Simulation summary

Task: estimate the rev-vdW-DF2 result for WOCl4* dissociation into WCl4* and O* on the Si-terminated (112) surface of tetragonal WSi2 with 6.4 preadsorbed Cl atoms per nm² (A = 1.24 nm²) (remark: the layer has a lower arrangement that the search missed; the saddle has no imaginary mode on a rigid slab; the surface itself rearranges; the layer rearranges into a higher form than its reference, and a lower one may exist; may include a further rebuilding of the surface; DFT didn't follow the whole path; the saddle is mainly another motion than the bond's breaking).
Answer: W-O separation at the saddle point for the dissociating bond 1.91 Å, net Bader charge of the adsorbate at the transition state -1.10 e and zero-point energy contribution to the forward activation barrier -0.02 eV